TiNbMn4 (F-43m); SCAN (remark: doubtful); density of states within about 0.2 eV of the Fermi energy: 0.630 states/eV per atom; spin polarization near the Fermi level: 37.77 %; largest on-site spin moment: 1.859 μB
MnV3 (No. 65); PBEsol; density of states within about 0.2 eV of the Fermi energy: 0.935 states/eV per atom; mean Fermi speed: 3.822 10⁵ m/s; G_VRH: 76.89 GPa; VRH Young's modulus: 206.9 GPa; Hill-averaged Poisson ratio: 0.345; isotropic aggregate V_P: 6.778 km s⁻¹
Ta2Ti3Ge (R-3m); PBEsol; density of states within about 0.2 eV of the Fermi energy: 1.203 states/eV per atom; G_VRH: 46.71 GPa; VRH Young's modulus: 127.3 GPa; C11: 183.1 GPa; C12: 134.1 GPa; C13: 119.8 GPa
antiperovskite Mn4N (Pm-3m), at 12 GPa; HSE03; density of states within about 0.2 eV of the Fermi energy: 0.650 states/eV per atom; spin polarization near the Fermi level: -77.25 %; largest on-site spin moment: 4.112 μB [observed: Mn4N (Pm-3m) at ambient pressure: ordered moment 3.7 μB (for Mn, 300 K, corner Mn site, neutron diffraction)]
Ru3Ta2Y (No. 123); r²SCAN; density of states within about 0.2 eV of the Fermi energy: 0.675 states/eV per atom; ħω_p (directional average): 3.464 eV; intraband plasma frequency ω_p (E ∥ ab): 3.267 eV; ω_p ∥ c: 3.828 eV; mean ρ_0 × λ over crystal directions: 15.06 10⁻¹⁶ Ω m²; ab-plane ρ × λ: 20.45 10⁻¹⁶ Ω m²
InCa3O (No. 221); PBEsol; density of states within about 0.2 eV of the Fermi energy: 0.701 states/eV per atom; ħω_p (directional average): 3.578 eV; mean ρ_0 × λ over crystal directions: 15.62 10⁻¹⁶ Ω m²
CoYLa (No. 71), at a pressure of 8 GPa; PBEsol (remark: doubtful: the average over energy may be far from the value at the Fermi level itself, and can even change the other way); density of states within about 0.2 eV of the Fermi energy: 0.906 states/eV per atom
IrSb (P63/mmc), +3.6% uniaxial strain along [1-100]; vdW-DF3-opt2; density of states within about 0.2 eV of the Fermi energy: 0.519 states/eV per atom; mean Fermi speed: 7.018 10⁵ m/s; energy relative to the unstrained structure: 8.922 meV atom⁻¹; σ (uniaxial, tension positive): 4.383 GPa